At the hybrid DFT (HSE06) level, a Ge dangling bond (backed by two Ge and one O) near the interface of SiO2 on Ge(001) (0.6 Å into the Ge from interface 1, total charge 0, reaction: Ge• + HCl → Ge-Cl + H) (remark: one path at one site in one model; the released atom ends up bonded, not free; an end point may not be fully relaxed; may include a change elsewhere in the stack; not checked against measurements) shows an energy of the final state relative to the neutral dangling bond alone and HCl in the gas of 1.32 eV.
At the LC-ωPBE level, a threefold-coordinated Si atom with one dangling bond and three C neighbours, near the interface between Al2O3 and 4H-SiC(0001) (0.8 Å into the 4H-SiC from interface 1, the Si face, (0001), of 4H-SiC against Al2O3, total charge 0, reaction: Si• + HCl → Si-Cl + H) (remark: one path at one site in one model; the path dips below its end; not checked against measurements) shows an energy of the final state relative to the neutral dangling bond alone and HCl in the gas of 0.30 eV.